{"formula": "Hf5Si4", "sg": "P41212", "xc": "HSE", "enthalpy of formation [eV per atom]": -0.9}
{"formula": "Fe3PtNi4", "sg": "I4/mmm", "case": "neutral Fe vacancy (next to 2 Fe, 8 Ni and 2 Pt), 32-atom cell, from the pure elements", "xc": "MACE-MPA-0 (machine-learned potential)", "defect formation energy [eV]": 1.5}
{"formula": "Y3Sc3In2N8", "sg": "Pm", "case": "neutral In vacancy (site 2 of 2), 32-atom cell, from the pure elements", "xc": "r2SCAN+D3(BJ)-ATM", "defect formation energy [eV]": 5.8}
{"formula": "Cd4HgS3Te2", "sg": "Cm", "case": "(010) surface, 4.3 Å film", "xc": "HSE", "surface formation energy [J/m²]": 0.2}
{"formula": "La3Cu3Al", "sg": "P21/m", "case": "neutral Cu vacancy (9-fold site), 28-atom cell, from the pure elements", "xc": "r2SCAN+rVV10", "defect formation energy [eV]": 0.8}
{"formula": "RhNiP", "sg": "P-62m", "xc": "optB88-vdW", "DOS within ~0.2 eV of E_F [states/eV per atom]": 0.481}
{"formula": "HfMoN2", "sg": "P312", "xc": "GGA-PBEsol", "DOS within ~0.4 eV of E_F [states/eV per atom]": 0.314}
{"formula": "BaSrNiBiO6", "sg": "I-4m2", "xc": "r²SCAN", "DOS within ~0.4 eV of E_F [states/eV per atom]": 0.152, "excess enthalpy over a mechanical mixture of Fm-3m Ba2NiBiO6 and Fm-3m Sr2NiBiO6 [meV per atom]": 6.054}
{"formula": "YScO4(010) surface", "sg": "Cm", "case": "5.3 Å film", "xc": "HISS", "ionization potential [eV]": 5.5}
{"formula": "RbCaVCl6", "sg": "P312", "xc": "HSE", "magnetization M [μB per atom]": 0.2}
{"formula": "MgHgSi2P4", "sg": "I-4", "xc": "PET-OMAD-S+D3(BJ) (machine-learned potential)", "G_H [GPa]": 34.54, "isotropic Young's modulus in the Voigt–Reuss–Hill (VRH) scheme [GPa]": 91.21, "C11 [GPa]": 122.3, "C12 [GPa]": 70.25, "C13 [GPa]": 70.05, "C33 [GPa]": 101.3}
{"formula": "In2Al2BAs3P2", "sg": "Cm", "xc": "HSE", "enthalpy of formation [eV per atom]": -0.3}
{"formula": "TaMoS2Se2", "sg": "Pmc21", "case": "two-dimensional (2D) nanosheet, 2 layers", "xc": "optB88-vdW", "DOS within ~0.2 eV of E_F [states/eV per atom]": 0.522}
{"formula": "HfZr3N", "sg": "Pm-3m", "xc": "LDA", "DOS within ~0.4 eV of E_F [states/eV per atom]": 0.862}
{"formula": "Ta7Cu6", "sg": "R-3m", "case": "Hf substituting for Ta (12-fold site), 1 in 28", "xc": "HSE", "substitutional energy [eV]": 0.1}
{"formula": "Ca2CdAs2(010) surface", "sg": "Cmc21", "case": "16.2 Å film", "xc": "HSE", "ionization potential [eV]": 3.6}
{"formula": "zircon-type ZrSiO4", "case": "Cd-on-Zr substitution, 1 in 6", "xc": "BEEF-vdW", "remark": "doubtful: it includes the strain energy of another functional's geometry", "substitutional energy [eV]": 11.5}
{"formula": "stannite Cu2ZnGeS4", "sg": "I-42m", "case": "Sn substituting for Zn, 1 in 4", "xc": "CAM-B3LYP+SOC", "calculated largest spacing between adjacent energy levels near the Fermi level [eV]": 3.623, "calculated HOMO-LUMO gap [eV]": 3.623, "observed": "undoped Cu2ZnGeS4 (stannite, I-42m): band gap = 2.25 eV (300 K, direct)"}
{"formula": "NaCrSe2", "sg": "P-3m1", "case": "neutral interstitial Se, 36-atom cell", "xc": "TASK", "net spin magnetic moment per cell [Bohr magnetons]": 27, "largest atomic spin magnetic moment [Bohr magnetons]": 3.488}
{"formula": "Nb3Ru4Al", "sg": "P4/mmm", "xc": "r2SCAN+SOC", "remark": "doubtful: it includes the strain energy of another functional's geometry", "enthalpy of formation [eV per atom]": -0.4}
{"formula": "Cr2Co3Ni3", "sg": "Pmmm", "case": "Mn-on-Ni substitution (next to 6 Co, 4 Cr and 2 Ni), 1 in 12", "xc": "r²SCAN", "remark": "doubtful: the cells may be in different spin or electronic states, so their differences needn't come from the stated change", "DOS within ~0.4 eV of E_F [states/eV per atom]": 1.174, "spin polarization P close to the Fermi level [%]": 26.73, "net spin magnetic moment per cell [Bohr magnetons]": 32.75}
{"formula": "Au3GaAl2", "sg": "P21/m", "case": "neutral Ga interstitial, 24-atom cell", "xc": "GGA-PBEsol", "DOS within ~0.4 eV of E_F [states/eV per atom]": 0.229}
{"formula": "BaCu2Si(100) surface", "sg": "Pmmn", "case": "8.3 Å film", "xc": "GGA-PBEsol", "surface formation energy [J/m²]": 1.0}
{"formula": "Sr2RuPt3Ge4", "sg": "P-4m2", "case": "Ag substituting for Pt (4-fold site), 1 in 9", "xc": "GGA-PBEsol", "remark": "doubtful: it relaxed to a cell whose proportions differ from the given one's by over 8%", "DOS within ~0.4 eV of E_F [states/eV per atom]": 0.451}